First-principles data

Q: What does r2SCAN with a full core hole give for an O atom (neighbours Zn at 1.92 Å (which has 4 O), In at 2.00 Å (4 O), In at 2.08 Å (5 O); 2.39 Å from the defect) at an O vacancy (charge +2; the missing O was bonded to 3 In; nearest metals In at 2.4 Å, In at 2.6 Å, In at 2.9 Å, Zn at 3.1 Å and In at 4.0 Å) in low-density a-InGaZnO4 (ρ = 4.75 g/cm³) (1 eV broadening, energy scale calibrated to ZnO's measured peak) (remark: not checked against measurements; a learned potential made the glass)?
A: The O K-edge σ_abs at peak 1 of 4 is 0.88 Mb, the peak absorption cross section at the oxygen K edge (2nd peak out of 4) is 0.88 Mb, the photoabsorption cross-section σ at the 3rd of 4 O K-edge peaks is 0.44 Mb and the maximum cross-section of the 4th of 4 peaks in the O K-edge absorption spectrum is 0.46 Mb.

Task: estimate the harmonic transition-state theory on RPBE//rev-vdW-DF2 result for the reaction SiCl3* → SiCl2* + Cl* on Mo(321) (remark: a reactant or product has no intact minimum; further bonds break past the saddle).
Answer: log10(kf/s⁻¹) at 200 °C 12.0, log10(kf/s⁻¹) at 300 °C 12.1 and log10(kf/s⁻¹) at 400 °C 12.2